First-principles data

Crystal & Symmetry & Theory & Result & experiment \\
\hline
Co9S8 & Fm-3m & r²SCAN+rVV10 & mass per unit volume 5.76 g/cm3; cohesive energy Ec 4.54 eV per atom; electronic density of states at the Fermi level N(EF) 0.313 per eV per atom & density = 5.22 g/cm³ (cobalt pentlandite, natural mineral, some Fe and Ni replacing Co), cohesive energy = 4.23 eV per atom \\
monoclinic C5 N10 Rb1 Y3 & P2₁/m, No. 11 & r2SCAN & mass per unit volume 3.54 g/cm3; formation energy with respect to competing phases 13 meV atom⁻¹; cohesive energy Ec 6.08 eV per atom & - \\
monoclinic Fe1 In1 O8 V2 & C2/m, No. 12 & r²SCAN+U & mass per unit volume 4.26 g/cm3; formation energy with respect to competing phases 28 meV atom⁻¹ & - \\
trigonal Bi1 In1 S3 & P321, No. 150 & r²SCAN+rVV10 & mass per unit volume 5.54 g/cm3; formation energy with respect to competing phases 55 meV atom⁻¹; cohesive energy Ec 3.45 eV per atom & - \\
spinel ZnCr2S4 & Fd-3m & r2SCAN & mass per unit volume 3.95 g/cm3; formation energy with respect to competing phases -46 meV atom⁻¹; cohesive energy Ec 3.97 eV per atom & density = 4.045 g/cm³ (kalininite, spinel, natural mineral with minor Cu, V and Sb, calculated from X-ray cell) \\
orthorhombic magnesium germanium diphosphide & Pca2₁, No. 29 & r2SCAN & mass per unit volume 2.99 g/cm3; formation energy with respect to competing phases 6 meV atom⁻¹; cohesive energy Ec 3.49 eV per atom & MgGeP2 (sphalerite, F-43m): density = 2.92 g/cm³ (298 K, X-ray) \\
cubic La1 Tl7 & Fm-3m, No. 225 & r2SCAN & mass per unit volume 11.06 g/cm3; formation energy with respect to competing phases 31 meV atom⁻¹; cohesive energy Ec 2.50 eV per atom; electronic density of states at the Fermi level N(EF) 0.51 per eV per atom & - \\
tetragonal Ba1 Tc24 Ti22 Zr4 & P4/mmm, No. 123 & r2SCAN & mass per unit volume 7.60 g/cm3; formation energy with respect to competing phases 47 meV atom⁻¹; cohesive energy Ec 5.90 eV per atom; electronic density of states at the Fermi level N(EF) 0.84 per eV per atom & - \\